DFT results

SiC in P63mc, Ti on Si's site at the threading edge (a-type) dislocation, 4H, Burgers vector b = 1/3⟨11-20⟩, dislocation line ∥ [0001], (1-100) glide plane, most stable core found, one defect every 10.1 Å along the dislocation
functional: r²SCAN
remark: this method missed its lab check in Si; may not be converged with the cell's size; a better reconstructed core would probably bind less
binding energy to the dislocation (positive = attractive) at a Fermi level 0.69 eV above the VBM: 2.56 eV
binding energy to the dislocation (positive = attractive) at a Fermi level 1.38 eV above the VBM: 2.65 eV

Ir in Fm-3m, cleavage through a sheet of Zn on Ir sites in the (111) plane, 3.91 Zn per nm² or 1 per 4 primitive cells of the plane, neutral cell, cut between atomic planes 2.22 Å apart
functional: r2SCAN+rVV10 on r2SCAN geometries
remark: the same calculation in r2SCAN missed its lab check
change in relaxed cleavage energy per zinc atom (energy of segregation from the crystal to the cleaved surface, negative means embrittlement): -0.32 eV
relaxed (W_sep − W_sep,pure)/W_sep,pure: -3.4 %